{"formula": "hydroxylated monoclinic HfO2(001), with 7.6 bridging OH per nm²", "case": "Br atom (bonded to Hf of the surface; accepting 3 H bonds from O) of reacted HBr (split into Br (on Hf) and H (on O)), coverage 0.95 per nm²", "xc": "r2SCAN ΔSCF on r2SCAN+rVV10 geometries", "remark": "its lab check passed, but had no case like this; other products may be lower", "Br 3d5/2 BE (vs. E_vac of the adsorbate-free surface, one-point calibration to experiment) [eV]": 73.49}